Computed values

We ran r2SCAN on HSE06 geometries on a potassium-for-gallium substitution (KGa) in GaN (charge 0, spin 1, about Cs symmetry, nucleus: Ga with 4 N at 1.93 to 1.94 Å, 1.94 Å from the atom with the most spin, mean of 2 alike) and found that its e²qQ/h for ⁶⁹Ga is 16.2 MHz and its Voronoi spin population of the atom is -0.008 electrons.
When substitutional Cl on the O site in amorphous In-Ga-O (In:Ga = 1:5) (at the oxygen position bound to gallium at 1.91, 2.06 and 2.07 Å and to indium at 2.33 Å before defect formation) is calculated with HSE06 (relaxed in HSE06) (remark: a learned potential made the glass; not checked against measurements; one site in one model; includes a lasting rearrangement of the glass), the Fermi level, counted upwards from the conduction band minimum, at which the ion takes two electrons and parts into a neutral O vacancy and a distant ion (charge +1) is 0.54 eV.
When an ordered monolayer of the carboxylic acid C7H6O2 (R-COOH → RCOO* + ½ H2, R = phenyl) on bare Re(0001) (3.81 molecules per nm², 2 per cell) is calculated with rev-vdW-DF2 (remark: this kind of calculation missed its lab check; such tilts were far too large; a ring has leant over, and binds through its carbons), the average tail tilt angle from the surface normal is 40.5 degrees.
When B on Si's site next to interstitial Si in diamond cubic Si (space group Fd-3m) (net spin 1 μB at charge 0 and 0 μB at charge -1) is calculated with HSE06 (remark: one charge is never the lowest (negative U); such values missed their lab check), the relaxation energy in charge state 0, from the equilibrium geometry of charge state -1 is 0.25 eV, the Huang-Rhys parameter for charge state 0, from the relaxed geometry of charge state -1 is 12, the 1D effective phonon energy ħΩ, charge 0, 0/-1 CCD is 22 meV, the relaxation energy in charge state -1, from the equilibrium geometry of charge state 0 is 0.24 eV, the Huang-Rhys parameter for charge state -1, from the relaxed geometry of charge state 0 is 11 and the 1D effective phonon energy ħΩ, charge -1, 0/-1 CCD is 21 meV.
We ran CCSD(T)//ωB97X-D3(BJ) on the gas-phase ion-pair formation e⁻ + GeCl2(NHMe2) → GeCl(NHMe2)⁺ + Cl⁻ + e⁻ (remark: not checked against measurements) and found that its 0 K thermochemical limit for the reaction is 6.69 eV.
We ran r2SCAN on an O atom (of a hydroxyl; neighbours Ga at 1.92 Å (which has 4 O), Ga at 2.17 Å (5 O); H at 0.974 Å; 0.97 Å from the defect) at interstitial H (charge -1; as a hydroxyl; nearest metals Ga at 2.5 Å, Ga at 2.8 Å, Ga at 2.8 Å, Ga at 2.8 Å and Zn at 3.2 Å) in non-crystalline Ga-Zn oxide of metal composition Ga:Zn = 5:1 (remark: such values missed their lab check; a learned potential made the glass; metals trap two of the electrons) and found that its C_Q (e²qQ/h) of ¹⁷O is 7.27 MHz and its asymmetry parameter of the nuclear quadrupole interaction is 0.73.
We ran BEEF-vdW on rev-vdW-DF2 geometries on an ordered monolayer of the phosphonic acid C18H39O3P (R-PO(OH)2 → RPO3H* + ½ H2, R = octadecyl) on clean Ir(111) (remark: not checked against measurements; a thicker slab probably binds a little more strongly; a small difference, which magnifies errors; at one density or more, a proton has passed between the heads, so the equation gives their average form) and found that its differential reaction energy per molecule from 3.93 to 4.49 molecules/nm² (negative = favorable) is -1.3 eV and its differential reaction energy per molecule from 4.49 to 5.24 molecules/nm² (negative = favorable) is -2.2 eV.
When an O atom (neighbours Ga at 1.87 Å (which has 4 O), Zn at 1.95 Å (5 O), Zn at 2.12 Å (4 O), Zn at 2.15 Å (4 O)) in amorphous In-Ga-Zn oxide (In:Ga:Zn = 1:3:2) (defect-free, quenched sample 6, 1 eV broadening, energy scale calibrated to ZnO's measured peak) is calculated with r2SCAN with a full core hole (remark: such values missed their lab check; a learned potential made the glass), the oxygen K-edge XAS onset (0.25 Mb cross-section threshold) is 532.48 eV, the intensity-weighted mean energy of the O K-edge absorption (528–548 eV) is 538.53 eV, the photon energy of the 1st of 2 absorption maxima at the oxygen K edge is 534.7 eV and the position of the 2nd of 2 oxygen K-edge absorption peaks is 545.3 eV.
When the reaction CH3* + H* → CH4(g) (recombinative desorption) at two top atoms that face each other across a trough (Ge-CH3 and Ge-H) on Si(110) surface with its remaining dangling bonds terminated by H (1.25 nm² slab cell) is calculated with r2SCAN+rVV10, the transition-state interatomic distance of the C–H bond made in the reaction is 1.35 Å, the TS bond length of the Ge–C bond that is cleaved is 2.27 Å, the TS bond length of the Ge–H bond that is cleaved is 2.02 Å and the lower bound on the size of the imaginary frequency along the reaction coordinate at the TS is 1225 1/cm.
We ran r2SCAN+rVV10 on the reaction Si-O-H* + Zr(NMe2)4 → Si-O-Zr(NMe2)3* + HNMe2 (next cycle's ligand exchange; following O-H* + SiCl4 → O-SiCl3* + HCl and then O-SiCl3* + H2O → O-SiCl2(OH)* + HCl and then O-SiCl2(OH)* + H2O → O-SiCl(OH)2* + HCl and then O-SiCl(OH)2* + H2O → O-Si(OH)3* + HCl; the grafted Si is bonded to one O of the surface) on α-cristobalite SiO2(101) with 4.9 single silanols per nm² (1.63 nm² cell) (remark: not checked against measurements) and found that its binding energy of the reactant to the surface (negative if bound) is -1.63 eV, its E$_{rxn}$ (non-interacting reactants to non-interacting products) is -1.37 eV, its ΔE$_{rxn}$ (separated reactants → separated products, best site found) is -1.64 eV, its reaction energy ΔE$_r$ before product desorption, referenced to the separated reactants is -2.10 eV and its E$_{des}$ of the gas-phase product is 0.73 eV.
We ran B3LYP-D4/C-PCM with 12 explicit outer waters on [Pb(C$_2$H$_7$NO)$_2$(H$_2$O)$_2$]²⁺(aq) (pentagonal pyramidal, singlet, ligand bound by 2 alcohol OH and 2 amine N, protonated at coordinated alcohol O ×2; ligand, in any protonation state: ethanolamine) and found that its average bond distance between Pb and the amine N of the ligand is 2.535 Å, its average Pb–alcohol OH distance is 2.671 Å, its average Pb–O distance to the coordinated water molecules is 2.830 Å, its number of H-bonds donated to outer-shell waters is 7 and its number of H-bonds accepted by the solute from the outer waters is 4.
We ran LAK on r2SCAN geometries on an O atom (bonded to 2 Ga and 1 Zn; 2.20 Å from the defect) at an O vacancy with one H 4.1 Å away (charge -1; as H on metal; the missing O was bonded to 2 Ga and 1 Zn; the metals nearest to the vacant site are Zn at 1.3 Å, Ga at 1.4 Å, Ga at 2.5 Å, Ga at 3.3 Å and Ga at 3.7 Å) in non-crystalline Ga-Zn oxide of metal composition Ga:Zn = 2:1 (remark: such values missed their lab check; a learned potential made the glass; metals trap two of the electrons; includes a lasting rearrangement of the glass) and found that its C_Q (e²qQ/h) of ¹⁷O is 4.27 MHz.
We ran r2SCAN-D4//ωB97X-D3(BJ) on the gas-phase silylation WBr5 + SiHCl3 → W(SiCl3)Br4 + HBr (remark: not checked against measurements; strong spin-orbit coupling is left out) and found that its enthalpy change from reactants to products at 298 K is 85.0 kJ mol⁻¹.
When P at the coincidence interface of Ir(111) with TiN(001) (one solute atom per 1.02 nm², matched at 16:11 surface cells, rotated by 4.3°, TiN strained by 3.6% and 0.3%) is calculated with r2SCAN (remark: this method missed its lab check; an idealized interface, with no sites tried inside the TiN), the Rice-Wang embrittlement energy per solute atom, signed negative for embrittlers and positive for cohesion enhancers, solute ending up on the Ir fracture surface is -2.23 eV and the W$_{sep}$(segregated) − W$_{sep}$(clean), solute on the Ir free surface is -0.35 J/m2.
We ran rev-vdW-DF2//r2SCAN+rVV10 on diamond(100)-(2×1), with one H on each dimer atom, after adsorbing 2.0 O per nm² (lateral cell area of 1.01 nm²) (remark: a rebuilt layer, which a real surface needn't reach; r2SCAN+rVV10 missed its lab check on level shifts) and found that its vacuum-level shift ΔE$_{vac}$ from the unmodified surface, with the slab-interior potential as reference is 0.31 eV.
We ran HSE06 on N interstitial near the SiO$_2$/Si$_3$N$_4$ interface (a-SiO$_2$, 1.1 Å from interface 2, bonding 1 N + 1 Si (charge +1) / 3 Si (charge -3)) (remark: one site in one model; its depth differs with its charge) and found that its net spin moment of the cell at charge +1 is 0.00 Bohr magnetons, its minimum bond length at the N atom (N–N bond), charge state +1 is 1.227 Å and its net atomic charge on the N atom from IAO population analysis, charge state +1 is -0.34 e.
We ran HSE06 on r2SCAN geometries on an O atom (of a hydroxyl; neighbours Zn at 1.98 Å (which has 4 O), Zn at 2.10 Å (3 O), In at 2.54 Å (6 O); H at 0.966 Å; 0.97 Å from the defect) at interstitial H (charge -1; as a hydroxyl; nearest metals Zn at 2.6 Å, Zn at 2.7 Å, In at 3.0 Å, Ga at 3.5 Å and In at 3.8 Å) in a-InGaZnO$_4$ at a low density of 4.75 g/cm³ (remark: such values missed their lab check; a learned potential made the glass; the structure isn't a minimum in HSE06; metals trap two of the electrons, and in HSE06 such forms are almost never as stable as charge +1; includes a lasting rearrangement of the glass) and found that its C_Q (e²qQ/h) of ¹⁷O is -6.53 MHz and its asymmetry parameter of the nuclear quadrupole interaction is 0.30.
We ran r2SCAN+rVV10 on antipolar orthorhombic (Pbca) HfO2 with Er on 6.25% of the cation sites and compensating vacancies on 1.56% of the O sites (clamped to the polar phase's (001) plane at +2% biaxial strain, in its own lowest orientation, one quasi-random Hf30Er2O63 cell) (remark: not checked against measurements) and found that its min(a$_{pc}$, b$_{pc}$, c$_{pc}$) is 4.946 Å, its intermediate-length cell edge in the pseudocubic setting is 5.132 Å and its longest pseudocubic lattice parameter is 5.349 Å.
When the band of the bend of SiH bonded to three Ge (2 modes per cell) at the reacting site before the step H* + H* → H2(g) (at neighbouring atoms of two dimers in one row (Si-H and Si-H)) on otherwise clean Si0.25Ge0.75(001)-2×1 (lateral cell size 2.5 nm²) is calculated with r2SCAN+rVV10, the intensity-weighted harmonic frequency ΣI_iω_i/ΣI_i is 608 1/cm and the harmonic freq. (deuterated, H → D) is 446 1/cm.
When SiH2I2 adsorbed on Si-terminated C54-TiSi2(111) precovered with 4.4 CH3CH(CH3)O per nm² (1.36 nm² cell) is calculated with rev-vdW-DF2 (remark: this method missed its lab check on clean surfaces; the surface itself rearranges; the layer rearranges into a lower form than its reference; an adsorbed state may be short-lived; a pose with a barely broken bond is lower; it may split as it lands; the search may have missed a lower arrangement of the layer; it binds differently on the clean surface), the change in adsorption energy relative to the clean surface (positive = weaker binding) is 0.18 eV.
We ran r2SCAN on hexagonal Ru (space group P6$_3$/mmc, hexagonal) (shear plane (11$\bar{2}$2), shear direction [$\bar{1}$$\bar{1}$23], remaining stresses zero) and found that its modulus of rigidity at low strain is 220 GPa.
We ran r2SCAN on In at the coincidence interface of Mo(110) with Ti-terminated TiN(111) (one solute atom per 0.98 nm², matched at 14:13 surface cells, rotated by 0.8°, TiN strained by 0.2% and -2.7%) (remark: this method missed its lab check; an idealized interface, with no sites tried inside the TiN) and found that its free-surface minus interface segregation energy per solute atom (Rice-Wang, negative = embrittling), with the solute on the TiN fracture surface is -0.88 eV and its areal change in work of separation caused by the solute (negative if embrittling), solute on the TiN fracture surface is -0.14 J/m2.
We ran ωB97M-V/C-PCM//B3LYP-D4 on Ge–O bond cleavage in Ge(OGeH$_3$)(OH)$_2$-OGeH$_3$ (a cluster model of GeO$_2$) by HF$_2$⁻ in aqueous solution (3 additional explicit water molecules, 1 M etchant, associative mechanism) (remark: this method missed its lab check) and found that its ΔG‡(25 °C, largest rise from reactants or any earlier minimum) is 27.9 kJ mol⁻¹ and its log10 of the reaction rate per bond in 1/s from the Eyring equation at 25 °C with 1 M etchant is 7.9.
We ran HSE06-D3(BJ)//r2SCAN+rVV10 on the reaction O-ZrCl3* + H2O → O-ZrCl2(OH)* + HCl (co-reactant's ligand exchange; following O-H* + ZrCl4 → O-ZrCl3* + HCl; the grafted Zr is bonded to two O and one OH of the surface) on hydroxylated monoclinic HfO2(-111), with 2.3 terminal OH and 2.3 bridging OH per nm² (1.31 nm² cell) and found that its theoretical E$_{gap}$ (thin slab, incl. surface states, before reaction) is 5.79 eV, its E$_{HOMO}$ (slab, vs. vacuum, before reaction) is -8.49 eV, its E$_{LUMO}$ of the slab vs. vacuum (before the step) is -2.70 eV, its theoretical gap between the highest occupied and lowest unoccupied levels of the reacted thin slab (surface states included, any gaseous product removed) is 5.86 eV, its position of the slab's highest filled level on the vacuum scale following the reaction and release of any volatile product is -7.81 eV and its energy of the slab's lowest unoccupied state relative to the vacuum level after reaction and removal of any gas-phase product is -1.95 eV.